Computed values

| Compound | Space group | Method | Remark | Hole conductivity effective mass (directional harmonic mean) [m_e] |
|---|---|---|---|---|
| In2SSe2 | C2/m | HSE06+D3(BJ) | doubtful | 0.715 |
| gallium aluminum selenide GaAlSe₃ | C2/m | r²SCAN+D3(BJ) | - | 1.204 |